Calculated properties

Compound; System; Theory; Remark; Result
hydrogen-terminated Si(001) 2×1 surface; "band of the bend of SiH bonded to three Si (the higher in wavenumber of 2 such; one mode per cell) at the reacting site after the step BH3(g) + H* → BH2* + H2(g) (at a surface Ge atom next to Si), cell area 2.4 nm²"; r2SCAN+rVV10; "not checked against measurements; this method's intensities are noisy on Si and Ge, and weak ones by twofold or more; the product may have lower forms"; out-of-plane IR intensity per cell 0.0 km/mol
vacancy-compensated Nd-doped Pca2₁ HfO2, Nd on 12.5% of cation sites and vacancies on 3.12% of O sites; zero stress, single Hf28Nd4O62 SQS, homogeneous polarization switching via Pbcm, O ions crossing the cation planes; HSE06 on r2SCAN+rVV10 geometries; "not checked against measurements; the polar phase is strongly distorted; includes an atom's hop to another site"; polarization switching barrier 211.9 meV per formula unit
C on O's site in a stack of amorphous Al2O3 between Mo(110) electrodes with 6.2 more O per nm²; 0.9 Å from the electrode's outer plane at interface 1, at a site bonded to 1 Al + 3 Mo, 8.9×10¹³ per cm²; r2SCAN; "one site in one model; the defect moves or rebonds away from this site; includes another atom's leaving its site"; "electrons donated by the defect to the electrode (Bader) -0.37; shortest bond length of the C atom, to Al 1.88 Å; carbon Bader charge -1.82 e"
an O vacancy near the interface of amorphous HfO2 on amorphous InGa3Zn2O8; 0.9 Å into the amorphous HfO2 from interface 2, at a site bonded to 2 Hf + 1 Zn, Fermi level at the VBM of amorphous InGa3Zn2O8, against O2 molecules; r2SCAN; "one site in one model; not converged with the cell's size; a lower structure may be missing; not checked against measurements"; formation energy of the +2 charge state 0.11 eV